At the DD-PBE0 on HSE06 geometries level, a substitutional germanium impurity at the lanthanum site complexed with a substitutional silicon impurity at the lanthanum site in hexagonal La2O3 (space group P-3m1) (charge -1, spin 1/2, about C1 symmetry, nucleus: La with 7 O at 2.36 to 2.80 Å, 3.41 Å from the atom with the most spin) (remark: this charge is never the stable one; the isotropic part lacks core polarization) shows an isotropic part of the ¹³⁹La hyperfine tensor of -9.44 MHz and a b(¹³⁹La) (A∥ = a_iso + 2b) of 3.04 MHz. According to r2SCAN on HSE06 geometries, Al on Zr's site next to La on Zr's site in monoclinic ZrO2 (space group P21/c) (charge -1, spin 1/2, about C1 symmetry, nucleus: La with 7 O at 2.24 to 2.52 Å, part of the defect, 2.5 Å from the atom with the most spin) (remark: this charge is never the stable one; the isotropic part lacks core polarization) has an isotropic part of the ¹³⁹La hyperfine tensor of 90.5 MHz and a b(¹³⁹La) (A∥ = a_iso + 2b) of 20.7 MHz. According to DD-PBE0 on HSE06 geometries, a substitutional lanthanum impurity at the hafnium site complexed with copper at an interstitial site in monoclinic HfO2 (charge -1, spin 1/2, about C1 symmetry, nucleus: La with 7 O at 2.24 to 2.46 Å, part of the defect, 3.05 Å from the atom with the most spin) (remark: hardly checked against measurements for such a metal; this charge is never the stable one; the isotropic part lacks core polarization) has an isotropic part of the ¹³⁹La hyperfine tensor of -5.07 MHz and a b(¹³⁹La) (A∥ = a_iso + 2b) of 0.27 MHz.